Computed values

r2SCAN gives Bi2HoO4Br (P4/mmm, no. 123) a mean phonon frequency (Ho) of 126 cm-1, a mean phonon frequency (Bi) of 115 cm-1, a mean phonon frequency (O) of 395 cm-1 and a mean phonon frequency (Br) of 85 cm-1. r2SCAN+U gives AlMoO3 (P21/m) (at 300 K) a lattice thermal conductivity of 29 W/(m K), an isotopically pure lattice thermal conductivity of 31 W/(m K), a lattice thermal conductivity in 100 nm grains of 14 W/(m K), a lattice thermal diffusivity of 12 mm²/s, an isochoric heat capacity of 2.45 MJ/(m³ K) and a heat capacity weighted anharmonic linewidth percent of frequency of 0.86. r2SCAN + SOC gives holes in the valence band of CrVO4-type InPO4 a highest power factor over relaxation time (300 K) of 5.3 ×10¹⁰ W/(m K² s), a highest power factor over relaxation time (600 K) of 18 ×10¹⁰ W/(m K² s) and a highest power factor over relaxation time (900 K) of 31 ×10¹⁰ W/(m K² s). r2SCAN+U and HSE06 gives V3TiO9 (Cc, no. 9) an elastic constant (C46) of 1.0 GPa. r2SCAN+rVV10 gives BeCd4Se5 (I-4, no. 82) an energy above hull of 15 meV/atom, a cohesive energy of 3.03 eV/atom and a density of 5.54 g/cm³. r2SCAN gives Tb2FeC4 (Ibam) a rms displacement along one axis at 298 K (Tb) of 0.067 Å, a rms displacement along one axis at 298 K (Fe) of 0.066 Å and a rms displacement along one axis at 298 K (C) of 0.073 Å. r2SCAN+rVV10 predicts that In7Te10 (R32, no. 155) (for T = 600 K) has a frequency below which heat is carried (50%) of 12 cm-1 and a frequency below which heat is carried (90%) of 37 cm-1. r2SCAN+rVV10 gives Bi2Sr2O2Te3 (C2/m, no. 12) a formation energy of -1.55 eV/atom. HSE06 + SOC predicts that free carriers (electrons) in TaSc3O7 (C2221, no. 20) has a Seebeck coefficient at 600 K (doping 1e+18 per cm³) of -731 μV/K, a Seebeck coefficient at 600 K (doping 1e+19 per cm³) of -533 μV/K, a Seebeck coefficient at 600 K (doping 1e+20 per cm³) of -338 μV/K and a Seebeck coefficient at 600 K (doping 1e+21 per cm³) of -162 μV/K. r2SCAN + SOC predicts that Hf3N4 (C2/m, no. 12) (remark: The undoped crystal's own electrons and holes change the coefficient by 10 μV/K or more up to 10¹⁸ per cm³ at 900 K, and the second set's often at heavier doping and lower temperature too. Those values hang on the gap, and on giving electrons and holes the same relaxation time. r2SCAN usually makes a gap too narrow. HSE06 gives these bands a gap of 1.88 eV) has a undoped conductivity over relaxation time (best conducting, 900 K) of 0.0072 ×10¹⁸ per Ω m s, a undoped conductivity over relaxation time (second, 900 K) of 0.0040 ×10¹⁸ per Ω m s and a undoped conductivity over relaxation time (third, 900 K) of 0.0019 ×10¹⁸ per Ω m s. r2SCAN predicts that VLaO4 (I41/a, no. 88) (for T = 300 K) has a lattice thermal conductivity (a) of 5.4 W/(m K), a lattice thermal conductivity (b) of 5.4 W/(m K) and a lattice thermal conductivity (c) of 4.1 W/(m K). r2SCAN and HSE06 predicts that La2ZnRuO6 (R-3) has a strongest infrared line of 369 cm-1, a strongest infrared line's intensity of 3324 km/mol, a total infrared intensity of 9879 km/mol and a highest polar longitudinal frequency of 685 cm-1. r2SCAN+U and HSE06 predicts that MnKPO4 (P-1, no. 2) has a strongest infrared line of 1013 cm-1, a strongest infrared line's intensity of 778 km/mol, a total infrared intensity of 3722 km/mol and a highest polar longitudinal frequency of 1124 cm-1. r2SCAN+rVV10 gives RhTeCl (C2/m, no. 12) (for T = 600 K) a cubic forces at classical thermal displacements percent of harmonic of 23, a four phonon percent of heat carrying phonons scattering of 8 and a tunnelling percent of conductivity of 2. r2SCAN + SOC predicts that electrons in BaIn2F8 (C2/m) has a highest power factor over relaxation time (300 K) of 2.9 ×10¹⁰ W/(m K² s), a highest power factor over relaxation time (600 K) of 8.0 ×10¹⁰ W/(m K² s) and a highest power factor over relaxation time (900 K) of 14 ×10¹⁰ W/(m K² s). r2SCAN predicts that Ti4C3N (Pm-3m, no. 221) (for T = 600 K) has a median free path (heat carriers) of 28 nm, a median speed (heat carriers) of 5.3 km/s and a median lifetime (heat carriers) of 4.9 ps. r2SCAN+U gives FeGeB2O6 (P-1, no. 2) a rms displacement along one axis at 0 K (Fe) of 0.041 Å, a rms displacement along one axis at 0 K (Ge) of 0.033 Å, a rms displacement along one axis at 0 K (B) of 0.050 Å and a rms displacement along one axis at 0 K (O) of 0.051 Å. r2SCAN+U gives V4OF11 (P1) a net magnetic moment of 0.44 μB/atom. r2SCAN + SOC gives free carriers (electrons) in TeO2 (P-1, no. 2) a Seebeck coefficient at 300 K (doping 1e+18 per cm³) of -544 μV/K, a Seebeck coefficient at 300 K (doping 1e+19 per cm³) of -349 μV/K, a Seebeck coefficient at 300 K (doping 1e+20 per cm³) of -175 μV/K and a Seebeck coefficient at 300 K (doping 1e+21 per cm³) of -74 μV/K. r2SCAN and r2SCAN+rVV10 predicts that Al2Cu2Te3S (C2, no. 5) (remark: signs depend on the cell's orientation) has an ions' part of the Pockels coefficient (r63) of -0.35 pm/V, an ions' part of the Pockels coefficient (r52) of -0.28 pm/V, an ions' part of the Pockels coefficient (r41) of -0.21 pm/V, an ions' part of the Pockels coefficient (r43) of -0.39 pm/V, an ions' part of the Pockels coefficient (r32) of -0.20 pm/V and an ions' part of the Pockels coefficient (r12) of 0.54 pm/V. r2SCAN gives Zn2GeSe4 (I-42m, no. 121) a refractive indices for light polarised (across c) of 2.566 and a refractive indices for light polarised (along c) of 2.633. r2SCAN gives MgCaGeO4 olivine a specific heat at 300 K of 0.661 J/(g K). r2SCAN gives Bi2B8O15 (P21) a highest phonon frequency of 1558 cm-1, a highest longitudinal phonon frequency at gamma of 1558 cm-1, a mean phonon frequency of 628 cm-1, a Debye temperature of the mean phonon frequency of 1205 K, a widest phonon gap of 55 cm-1 and a zero point energy of 116.9 meV/atom. r2SCAN predicts that AlInP2 (P-4m2, no. 115) has a mean on site force constant (In) of 154 N/m, a mean on site force constant (Al) of 165 N/m and a mean on site force constant (P) of 180 N/m.